Simulation summary

Calculations on monoclinic BaYBr4 (barium yttrium bromide) (space group #15) with r2SCAN+rVV10 yield a real permittivity ε′ at 633 nm of 2.7 and a dielectric loss factor ε″ at 633 nm wavelength of 0.53.
With DFT-r2SCAN, we obtain for Sr3ScTa2O9 (space group P-3m1) a real permittivity ε′ at 633 nm of 2.0 and a dielectric loss factor ε″ at 633 nm wavelength of 0.56.
With DFT-r2SCAN, we obtain for tetragonal Ti4TaN4 (titanium tantalum nitride) (space group #87) a real permittivity ε′ at 633 nm of -11 and a dielectric loss factor ε″ at 633 nm wavelength of 29.
Calculations on tetragonal Y2RuPdC (yttrium ruthenium palladium carbide) (space group #123) with DFT-r2SCAN yield a real permittivity ε′ at 633 nm of -2.7 and a dielectric loss factor ε″ at 633 nm wavelength of 10.